amorphous In-Ga-Zn-O (In:Ga:Zn = 1:3:2), O atom (neighbours Ga at 1.88 Å (which has 5 O), Zn at 1.99 Å (4 O), Ga at 2.09 Å (4 O), In at 2.24 Å (6 O); 3.84 Å from the defect) at interstitial H (charge -1; as H on metal; nearest metals Ga at 1.8 Å, In at 1.9 Å, Ga at 3.1 Å, Ga at 3.3 Å and Ga at 3.3 Å); LAK on r2SCAN geometries (remark: such values missed their lab check; a learned potential made the glass; usually not the lowest form at this charge; includes a lasting rearrangement of the glass); oxygen-17 quadrupolar coupling C_Q 2.74 MHz; asymmetry parameter of the nuclear quadrupole interaction 0.56
a-InGaZnO₄ model prepared by cooling at 3 K/ps, O atom (bonded to 3 In and 1 Ga; 3.27 Å from the defect) at interstitial H (charge +1; as a hydroxyl; nearest metals Ga at 2.4 Å, Zn at 2.5 Å, In at 2.6 Å, In at 3.1 Å and Zn at 3.1 Å); LAK on r2SCAN geometries (remark: such values missed their lab check; a learned potential made the glass); oxygen-17 quadrupolar coupling C_Q 2.98 MHz
non-crystalline Ga-Zn oxide of metal composition Ga:Zn = 1:1, O atom (bonded to 4 Zn at 1.90 to 1.98 Å), quenched sample no. 4, free of defects; LAK on r2SCAN geometries (remark: such values missed their lab check; a learned potential made the glass); oxygen-17 quadrupolar coupling C_Q -1.25 MHz
amorphous Ga-Zn oxide (Ga:Zn = 5:1), O atom (bonded to 2 Ga and 1 Zn; 3.09 Å from the defect) at interstitial H (charge -1; as a hydroxyl; nearest metals Zn at 2.2 Å, Ga at 2.6 Å, Ga at 2.7 Å, Ga at 2.8 Å and Ga at 2.9 Å); DFT-r2SCAN (remark: such values missed their lab check; a learned potential made the glass; metals trap two of the electrons; includes a lasting rearrangement of the glass); oxygen-17 quadrupolar coupling C_Q 5.81 MHz; asymmetry parameter of the nuclear quadrupole interaction 0.50
amorphous Ga-Zn oxide (Ga:Zn = 1:5), O atom (bonded to 1 Ga and 2 Zn; 1.69 Å from the defect) at interstitial H (charge -1; as a hydroxyl; nearest metals Zn at 2.3 Å, Zn at 2.4 Å, Zn at 2.6 Å, Ga at 2.6 Å and Zn at 2.6 Å); DFT-r2SCAN (remark: such values missed their lab check; a learned potential made the glass; metals trap two of the electrons, and in HSE06 such forms are almost never as stable as charge +1; includes a lasting rearrangement of the glass); oxygen-17 quadrupolar coupling C_Q 3.88 MHz; asymmetry parameter of the nuclear quadrupole interaction 0.31
amorphous In-Zn oxide (In:Zn = 1:3), O atom (bonded to 1 In and 3 Zn; 3.09 Å from the defect) at an O vacancy with one H 4.1 Å away (charge -1; as H on metal; the missing O was bonded to 1 In and 3 Zn; the metals nearest to the vacant site are In at 1.4 Å, Zn at 1.8 Å, Zn at 2.1 Å, Zn at 2.7 Å and Zn at 3.3 Å); LAK on r2SCAN geometries (remark: such values missed their lab check; a learned potential made the glass; it may ionize in a larger cell; metals trap two of the electrons, and in HSE06 such forms are almost never as stable as charge +1); oxygen-17 quadrupolar coupling C_Q -2.48 MHz
non-crystalline In-Ga oxide of metal composition In:Ga = 1:5, O atom (bonded to 1 In and 2 Ga; 3.10 Å from the defect) at an O vacancy (charge +2; the missing O was bonded to 1 In and 2 Ga; nearest metals Ga at 1.7 Å, Ga at 2.3 Å, In at 2.5 Å, Ga at 3.0 Å and Ga at 3.2 Å); DFT-r2SCAN (remark: such values missed their lab check; a learned potential made the glass; the sign means little, as η is near 1); oxygen-17 quadrupolar coupling C_Q 4.20 MHz; asymmetry parameter of the nuclear quadrupole interaction 0.91
non-crystalline In-Ga oxide of metal composition In:Ga = 2:1, O atom (bonded to 1 In and 2 Ga; 3.12 Å from the defect) at an O vacancy (charge 0; the missing O was bonded to 4 In; nearest metals In at 1.8 Å, In at 2.1 Å, In at 2.3 Å, In at 2.7 Å and Ga at 3.7 Å); DFT-r2SCAN (remark: such values missed their lab check; a learned potential made the glass); oxygen-17 quadrupolar coupling C_Q 5.70 MHz; asymmetry parameter of the nuclear quadrupole interaction 0.11
non-crystalline In-Ga oxide of metal composition In:Ga = 3:1, O atom (bonded to 2 In and 1 Ga; 3.69 Å from the defect) at an O vacancy holding one H (charge -1; as H on metal; the missing O was bonded to 2 In and 2 Ga; nearest metals Ga at 1.8 Å, In at 2.3 Å, In at 2.6 Å, Ga at 3.4 Å and Ga at 3.5 Å); LAK on r2SCAN geometries (remark: such values missed their lab check; a learned potential made the glass; the structure isn't a minimum in HSE06; it may ionize in a larger cell; metals trap two of the electrons, and in HSE06 such forms are almost never as stable as charge +1; includes a lasting rearrangement of the glass); oxygen-17 quadrupolar coupling C_Q 5.10 MHz
non-crystalline In-Zn oxide of metal composition In:Zn = 5:1, O atom (bonded to 4 In; to 3 In without the defect; 3.18 Å from the defect) at an O vacancy (charge +2; the missing O was bonded to 3 In; nearest metals In at 1.9 Å, In at 2.1 Å, In at 3.0 Å, In at 3.6 Å and In at 3.7 Å); DFT-r2SCAN (remark: such values missed their lab check; a learned potential made the glass; includes a lasting rearrangement of the glass); oxygen-17 quadrupolar coupling C_Q 2.63 MHz; asymmetry parameter of the nuclear quadrupole interaction 0.41
amorphous In-Ga-Zn-O (In:Ga:Zn = 2:1:3), O atom (bonded to 3 Zn; to 4 Zn without the defect; 1.66 Å from the defect) at interstitial H (charge -1; as a hydroxyl; nearest metals Zn at 2.3 Å, Zn at 2.3 Å, Zn at 2.5 Å, Zn at 2.6 Å and Zn at 2.8 Å); HSE06 on r2SCAN geometries (remark: such values missed their lab check; a learned potential made the glass; metals trap two of the electrons, and in HSE06 such forms are almost never as stable as charge +1; includes a lasting rearrangement of the glass); oxygen-17 quadrupolar coupling C_Q 3.81 MHz
non-crystalline In-Zn oxide of metal composition In:Zn = 1:2, O atom (bonded to 2 In and 2 Zn; 3.58 Å from the defect) at an O vacancy holding one H (charge +1; as H on metal; the missing O was bonded to 1 In and 3 Zn; nearest metals Zn at 1.9 Å, Zn at 2.0 Å, In at 2.3 Å, Zn at 2.6 Å and Zn at 3.4 Å); LAK on r2SCAN geometries (remark: such values missed their lab check; a learned potential made the glass); oxygen-17 quadrupolar coupling C_Q -3.53 MHz
amorphous In-Ga-Zn-O (In:Ga:Zn = 10:1:1), O atom (bonded to 3 In and 1 Zn; 2.67 Å from the defect) at an O vacancy (charge 0; the missing O was bonded to 2 In, 1 Ga and 1 Zn; nearest metals In at 1.4 Å, Ga at 1.7 Å, In at 2.5 Å, Zn at 2.6 Å and In at 3.5 Å); LAK on r2SCAN geometries (remark: such values missed their lab check; a learned potential made the glass); oxygen-17 quadrupolar coupling C_Q -2.13 MHz
amorphous In-Ga-Zn-O (In:Ga:Zn = 3:2:1), O atom (bonded to 3 In at 2.09 to 2.14 Å), quenched sample no. 4, free of defects; LAK on r2SCAN geometries (remark: such values missed their lab check; a learned potential made the glass); oxygen-17 quadrupolar coupling C_Q 4.45 MHz
amorphous In-Ga oxide (In:Ga = 1:1), O atom (bonded to 2 In and 1 Ga at 1.93 to 2.12 Å), defect-free, quenched sample 5; LAK on r2SCAN geometries (remark: such values missed their lab check; a learned potential made the glass); oxygen-17 quadrupolar coupling C_Q 2.27 MHz
amorphous In-Ga-Zn-O (In:Ga:Zn = 1:4:1), O atom (bonded to 3 Ga; 3.24 Å from the defect) at interstitial H (charge +1; as a hydroxyl; nearest metals Ga at 2.4 Å, Zn at 2.5 Å, Ga at 3.1 Å, Ga at 3.2 Å and Ga at 3.3 Å); DFT-r2SCAN (remark: such values missed their lab check; a learned potential made the glass; includes a lasting rearrangement of the glass); oxygen-17 quadrupolar coupling C_Q 6.38 MHz; asymmetry parameter of the nuclear quadrupole interaction 0.30
In₂O₃ with an amorphous structure, O atom (bonded to 3 In at 2.09 to 2.17 Å), quenched sample no. 5, free of defects; r2SCAN with semicore states (remark: such values missed their lab check; a learned potential made the glass); oxygen-17 quadrupolar coupling C_Q 4.00 MHz
non-crystalline In-Zn oxide of metal composition In:Zn = 1:5, O atom (bonded to 2 In and 2 Zn; 3.00 Å from the defect) at interstitial H (charge -1; as a hydroxyl; nearest metals Zn at 2.4 Å, Zn at 2.4 Å, Zn at 2.6 Å, Zn at 2.8 Å and In at 2.9 Å); DFT-r2SCAN (remark: such values missed their lab check; a learned potential made the glass; it may ionize in a larger cell; metals trap two of the electrons, and in HSE06 such forms are almost never as stable as charge +1); oxygen-17 quadrupolar coupling C_Q 2.97 MHz; asymmetry parameter of the nuclear quadrupole interaction 0.05
amorphous In-Ga-Zn oxide (In:Ga:Zn = 3:1:1), O atom (bonded to 3 In and 1 Ga; 3.28 Å from the defect) at interstitial H (charge -1; as a hydroxyl; nearest metals Ga at 2.5 Å, In at 2.7 Å, Ga at 2.7 Å, In at 2.9 Å and Ga at 3.1 Å); DFT-r2SCAN (remark: such values missed their lab check; a learned potential made the glass; it may ionize in a larger cell; metals trap two of the electrons, and in HSE06 such forms are almost never as stable as charge +1; includes a lasting rearrangement of the glass); oxygen-17 quadrupolar coupling C_Q 1.57 MHz; asymmetry parameter of the nuclear quadrupole interaction 0.48
non-crystalline In-Ga oxide of metal composition In:Ga = 1:2, O atom (bonded to 3 Ga; 3.73 Å from the defect) at interstitial H (charge -1; as H on metal; nearest metals Ga at 1.5 Å, In at 2.7 Å, Ga at 2.8 Å, Ga at 3.5 Å and Ga at 3.6 Å); DFT-r2SCAN (remark: such values missed their lab check; a learned potential made the glass; usually not the lowest form at this charge; includes a lasting rearrangement of the glass); oxygen-17 quadrupolar coupling C_Q 4.63 MHz; asymmetry parameter of the nuclear quadrupole interaction 0.77
Ga₂O₃ with an amorphous structure, O atom (bonded to 3 Ga; 3.97 Å from the defect) (the lower in coupling of 2 such) at interstitial H (charge -1; as a hydroxyl; nearest metals Ga at 2.4 Å, Ga at 2.6 Å, Ga at 2.6 Å, Ga at 2.7 Å and Ga at 2.8 Å); LAK on r2SCAN geometries (remark: such values missed their lab check; a learned potential made the glass; metals trap two of the electrons; includes a lasting rearrangement of the glass); oxygen-17 quadrupolar coupling C_Q 4.65 MHz
non-crystalline Ga-Zn oxide of metal composition Ga:Zn = 2:1, O atom (bonded to 2 Ga and 1 Zn; to 3 Ga and 1 Zn without the defect; 2.83 Å from the defect) at interstitial H (charge -1; as a hydroxyl; nearest metals Zn at 2.3 Å, Ga at 2.4 Å, Ga at 2.5 Å, Ga at 2.7 Å and Ga at 2.8 Å); LAK on r2SCAN geometries (remark: such values missed their lab check; a learned potential made the glass; metals trap two of the electrons; includes a lasting rearrangement of the glass); oxygen-17 quadrupolar coupling C_Q 5.18 MHz
non-crystalline In-Zn oxide of metal composition In:Zn = 2:1, O atom (bonded to 2 In and 2 Zn; 3.12 Å from the defect) at an O vacancy holding one H (charge -1; as H on metal; the missing O was bonded to 3 In; nearest metals In at 1.8 Å, In at 2.0 Å, In at 3.0 Å, In at 3.5 Å and Zn at 3.5 Å); DFT-r2SCAN (remark: such values missed their lab check; a learned potential made the glass; it may ionize in a larger cell; metals trap two of the electrons, and in HSE06 such forms are almost never as stable as charge +1; includes a lasting rearrangement of the glass); oxygen-17 quadrupolar coupling C_Q 2.16 MHz; asymmetry parameter of the nuclear quadrupole interaction 0.51
amorphous In-Ga-Zn-O (In:Ga:Zn = 2:3:1), O atom (bonded to 2 In and 1 Ga; 2.56 Å from the defect) at an O vacancy holding one H (charge +1; as H on metal; the missing O was bonded to 2 In, 1 Ga and 1 Zn; nearest metals Ga at 2.1 Å, In at 2.2 Å, Zn at 2.3 Å, In at 2.9 Å and Ga at 3.5 Å); DFT-r2SCAN (remark: such values missed their lab check; a learned potential made the glass); oxygen-17 quadrupolar coupling C_Q -3.05 MHz; asymmetry parameter of the nuclear quadrupole interaction 0.66
amorphous In-Ga-Zn-O (In:Ga:Zn = 1:1:2), O atom (of a hydroxyl; neighbours Zn at 2.08 Å (which has 5 O), In at 2.10 Å (5 O), Zn at 2.22 Å (4 O); H at 1.016 Å; 1.02 Å from the defect) at interstitial H (charge -1; as a hydroxyl; nearest metals Zn at 2.2 Å, In at 2.4 Å, Zn at 2.4 Å, Zn at 2.7 Å and Zn at 3.0 Å); DFT-r2SCAN (remark: such values missed their lab check; a learned potential made the glass; it may ionize in a larger cell; metals trap two of the electrons, and in HSE06 such forms are almost never as stable as charge +1); oxygen-17 quadrupolar coupling C_Q 5.20 MHz; asymmetry parameter of the nuclear quadrupole interaction 0.55
amorphous In-Ga-Zn-O (In:Ga:Zn = 1:2:1), O atom (bonded to 2 Ga and 1 Zn; 3.49 Å from the defect) at interstitial H (charge -1; as a hydroxyl; nearest metals Zn at 2.3 Å, Zn at 2.4 Å, Ga at 2.6 Å, Zn at 2.8 Å and Ga at 3.1 Å); LAK on r2SCAN geometries (remark: such values missed their lab check; a learned potential made the glass; metals trap two of the electrons, and in HSE06 such forms are almost never as stable as charge +1); oxygen-17 quadrupolar coupling C_Q 3.74 MHz
non-crystalline Ga-Zn oxide of metal composition Ga:Zn = 1:2, O atom (bonded to 1 Ga and 3 Zn; 3.23 Å from the defect) at an O vacancy with one H 2.8 Å away (charge -1; as H on metal; the missing O was bonded to 3 Ga; the metals nearest to the vacant site are Ga at 1.5 Å, Ga at 1.6 Å, Ga at 2.5 Å, Zn at 3.3 Å and Zn at 3.7 Å); HSE06 on r2SCAN geometries (remark: such values missed their lab check; a learned potential made the glass; metals trap two of the electrons, and in HSE06 such forms are almost never as stable as charge +1); oxygen-17 quadrupolar coupling C_Q -2.00 MHz
amorphous In-Ga-Zn-O (In:Ga:Zn = 1:3:6), O atom (bonded to 2 Ga and 1 Zn; 2.64 Å from the defect) at an O vacancy with one H 3.7 Å away (charge -1; as H on metal; the missing O was bonded to 1 Ga and 3 Zn; the metals nearest to the vacant site are Ga at 1.3 Å, Ga at 1.7 Å, Zn at 2.3 Å, Zn at 3.3 Å and Zn at 3.4 Å); HSE06 on r2SCAN geometries (remark: such values missed their lab check; a learned potential made the glass; metals trap two of the electrons, and in HSE06 such forms are almost never as stable as charge +1); oxygen-17 quadrupolar coupling C_Q 5.98 MHz
amorphous In-Ga-Zn-O (In:Ga:Zn = 4:1:1), O atom (bonded to 3 In and 1 Zn at 2.02 to 2.25 Å), quenched sample no. 5, free of defects; LAK on r2SCAN geometries (remark: such values missed their lab check; a learned potential made the glass); oxygen-17 quadrupolar coupling C_Q -1.52 MHz